Simulation summary

Crystal	Symmetry	System	Theory	Atomic volume [Å3/atom]
Zn4S3Se	P3m1	-	PET-OMAD-S (machine-learned potential)	20.0
monoclinic MoHfTi2C4	P2/m	+3.6% axial strain in the [001] direction	GGA-PBE	11.0
rhombohedral ordered In0.25Ga0.75P	R3m	-	GGA-PBEsol	21.4
cubic MoTiPb2O6	Fm-3m	-	optB88-vdW	12.7